Computed values

DFT-r2SCAN gives Sc2Pd2Au (P4/mbm) an imaginary dielectric function ε$_2$ (interband only) at 3 eV of 13 and an imaginary dielectric function ε$_2$ (interband only) at 5 eV of 8.3.
r2SCAN+U predicts that MgMn$_2$F$_6$ (R$\bar{3}$, #148) has a valence-band hole effective mass within the ab plane of 20 m_0.
DFT-HSE06 gives LiNbTe$_3$O$_{12}$ (P2, #3) a theoretical electronic band gap of 3.64 eV.
DFT-r2SCAN predicts that ZrCu$_2$ (P6/mmm, #191) has a CIELAB lightness L* of 84, a CIELAB a* of 3, a CIELAB b* (+ yellow, − blue) of 9 and a chroma (C*$_{ab}$) of 9.